First-principles data

We ran GGA-PBEsol on Hf₃TaC₄ (Pm3̄m, #221) and found that its mean density of states in a window of roughly ±0.2 eV centred on E_F is 0.181 states/eV per atom, its Hill-averaged shear modulus G_H is 208.1 GPa, its Young's modulus (Voigt–Reuss–Hill average) is 500.1 GPa, its elastic stiffness c11 is 596.8 GPa, its elastic stiffness c12 is 120.8 GPa and its elastic stiffness c44 is 190.2 GPa.